Calculated properties

B3Al3N5P (space group P3m1) | r²SCAN | calculated density: 3.109 g/cc | average nearest-neighbor distance ⟨d_NN⟩: 1.703 angstrom | unit-cell edge length a: 2.775 angstrom | cell length c: 17.16 angstrom | first-shell ⟨d⟩ at the B site: 1.659 angstrom
CsScNb2O7 (cesium scandium niobium oxide) (space group #123) | GGA-PBEsol | calculated density: 4.851 g/cc | average nearest-neighbor distance ⟨d_NN⟩: 2.079 angstrom | unit-cell edge length a: 3.827 angstrom | cell length c: 11.12 angstrom | average distance from the Sc site to its 12 nearest neighbors: 2.579 angstrom
Pb4C3Ge (space group #156) | rev-vdW-DF2 | calculated density: 8.887 g/cc | average nearest-neighbor distance ⟨d_NN⟩: 2.371 angstrom | unit-cell edge length a: 3.889 angstrom | cell length c: 13.38 angstrom | first-shell ⟨d⟩ at the Pb site: 2.347 angstrom
Zn2HfGeO6 (space group R3) | GGA-PBEsol | calculated density: 7.572 g/cc | average nearest-neighbor distance ⟨d_NN⟩: 1.936 angstrom | unit-cell edge length a: 5.138 angstrom
Li2PbWO6 (lithium lead tungsten oxide) (space group #83) | GGA-PBEsol | calculated density: 6.951 g/cc | average nearest-neighbor distance ⟨d_NN⟩: 2.017 angstrom | unit-cell edge length a: 5.497 angstrom | cell length c: 3.960 angstrom | average distance from the Pb site to its 6 nearest neighbors: 2.123 angstrom
CoW3 intermetallic (space group #225) | LDA | calculated density: 17.93 g/cc | average nearest-neighbor distance ⟨d_NN⟩: 2.638 angstrom | unit-cell edge length a: 6.093 angstrom | average distance from the Co site to its 8 nearest neighbors: 2.638 angstrom
Sc3TiN4 (scandium titanium nitride) (space group #221) | GGA-PBEsol | calculated density: 4.682 g/cc | average nearest-neighbor distance ⟨d_NN⟩: 2.196 angstrom | unit-cell edge length a: 4.391 angstrom | average distance from the Ti site to its 6 nearest neighbors: 2.196 angstrom
Pt4TiSi3 (platinum titanium silicide) (space group #6) | GGA-PBEsol | calculated density: 12.31 g/cc | average nearest-neighbor distance ⟨d_NN⟩: 2.412 angstrom | unit-cell edge length a: 5.747 angstrom | cell parameter along the b axis: 3.673 angstrom | cell length c: 5.848 angstrom | lattice parameter β (conventional cell): 94.01 °
tungsten phosphide (space group #187) | GGA-PBEsol | calculated density: 12.49 g/cc | average nearest-neighbor distance ⟨d_NN⟩: 2.448 angstrom | unit-cell edge length a: 3.214 angstrom | cell length c: 3.192 angstrom | average distance from the P site to its 6 nearest neighbors: 2.448 angstrom; vs lab value: WP (Pnma): density 12.365 g/cm³ (X-ray)
BaSrZr2O6 (space group Pmm2) | LDA | calculated density: 5.917 g/cc | average nearest-neighbor distance ⟨d_NN⟩: 2.192 angstrom | unit-cell edge length a: 4.125 angstrom | cell parameter along the b axis: 5.841 angstrom | cell length c: 5.863 angstrom | average distance from the Sr site to its 4 nearest neighbors: 2.745 angstrom
galena (lead sulfide), +2.25% (001) biaxial strain | GGA-PBE | calculated density: 7.080 g/cc | average nearest-neighbor distance ⟨d_NN⟩: 2.982 angstrom | minimum first-shell distance around S: 2.982 angstrom | longest S–X distance (X = first-shell neighbor): 3.067 angstrom | ε_⊥ (normal to the (001) plane): -0.582 %; vs lab value: unstrained PbS (galena, Fm-3m): density 7.58 g/cm³ (specific gravity)
Y2Au2MgSn intermetallic (space group #156) | GGA-PBE | calculated density: 8.268 g/cc | average nearest-neighbor distance ⟨d_NN⟩: 2.868 angstrom | unit-cell edge length a: 4.662 angstrom | cell length c: 7.625 angstrom | first-shell ⟨d⟩ at the Au site: 3.052 angstrom
La2NiAlO6 (space group P4/mmm) | GGA-PBEsol | calculated density: 7.082 g/cc | average nearest-neighbor distance ⟨d_NN⟩: 2.035 angstrom | unit-cell edge length a: 3.789 angstrom | cell length c: 7.503 angstrom | average distance from the Ni site to its 6 nearest neighbors: 1.886 angstrom
Ti2PtS2Se4 (space group #156) | rev-vdW-DF2 | calculated density: 6.002 g/cc | average nearest-neighbor distance ⟨d_NN⟩: 2.494 angstrom | unit-cell edge length a: 3.555 angstrom | cell length c: 16.96 angstrom | average distance from the Ti site to its 6 nearest neighbors: 2.537 angstrom
RuBi2FeO6 (ruthenium bismuth iron oxide) (space group #146) | GGA-PBEsol | calculated density: 9.200 g/cc | average nearest-neighbor distance ⟨d_NN⟩: 2.069 angstrom | unit-cell edge length a: 5.618 angstrom | cell length c: 13.29 angstrom | average distance from the Ru site to its 6 nearest neighbors: 2.023 angstrom
ScIn3N4 (scandium indium nitride) (space group #221), -4.5% (001) biaxial strain | GGA-PBEsol | calculated density: 7.918 g/cc | average nearest-neighbor distance ⟨d_NN⟩: 2.203 angstrom | minimum first-shell distance around N: 2.203 angstrom | longest N–X distance (X = first-shell neighbor): 2.407 angstrom | ε_⊥ (normal to the (001) plane): 4.334 %